When a surface O atom (bonded to Ga and In, and to Zn of the adsorbate; 0.4 Å below the adsorbate-free surface's top heavy atom; one of 2 alike) beside the adsorbed product of the step O-H* + O-ZnEt* → (O)2Zn* + C2H6 (earlier: ZnEt2 binds at O-H and loses Et as C2H6) on am-InGaZnO4 with a surface OH concentration of 6.9 per nm² (adsorbate coverage of 0.86 per nm²) is calculated with r²SCAN+rVV10 (remark: one small patch, and a learned potential made the glass; the surface is metastable, as it has a lower form; the product may have lower forms), the bond length O-Ga is 1.87 Å, the bond length O-In is 2.04 Å and the bond length O-Zn (to the adsorbate) is 2.00 Å.